formula  space group  method  DOS within ~0.4 eV of EF [states/eV per atom]
L12 TiIr3  Pm-3m  SCAN  0.677